crystal & space group & case & functional & result & lab value \\
\hline
(110)-oriented cubic NaAgO surface & #216 & t$_{film}$ = 5.9 Å & RPBE & ionization energy 3.55 eV & - \\
L10 FePd & P4/mmm & (110) surface, 7.7 Å film & AM05 & work function 4.34 eV & - \\
Ge3SSeTe & P3m1, trigonal & - & r2SCAN meta-GGA & calculated maximum gap around the Fermi energy 0.384 eV; calculated HOMO-LUMO energy gap ΔE$_{HL}$ 0.384 eV & - \\
(001)-oriented monoclinic Ge$_2$Si$_3$ surface & #12 & H-capped slab of thickness 10.6 Å & RPBE & E$_{vac}$ − E$_{CBM}$ 3.44 eV & - \\
calcium fluoride (CaF$_2$) & - & slab cut parallel to the (010) plane, t ≈ 8 Å, outermost F atoms replaced with H & PBE0@PBE & calculated minimum direct energy gap 6.016 eV & - \\
cubic cobalt (Co) & #227 & (001) facet, t$_{film}$ = 7.6 Å & DFT (PBEsol) & work function 3.58 eV & Co (phase not stated): work function 5 eV (clean surface in vacuum) \\
trigonal In$_2$Ga$_2$SSe$_3$ & #156 & neutral vacant Ga site (next to 1 Ga and 3 Se), 32 atoms per supercell, pure elements as reference & PBE+D3(BJ) & formation enthalpy 2.80 eV & - \\
rhombohedral yttrium cobaltite (YCoO$_3$) & #167 & (11$\bar{2}$0) facet, t$_{film}$ = 8.0 Å & DFT (PBEsol) & ionization energy 5.20 eV & - \\